Computed values

Formula; System; Theory; Remark; Maximum lateral force per unit area during interlayer sliding [MPa]
AP-stacked bilayer PtS2 along the sliding path from AbC AcB to AbC BaC; out-of-plane pressure of 2 GPa, stacking labeled bottom to top, anions in uppercase; optB86b-vdW; not checked against measurements; 952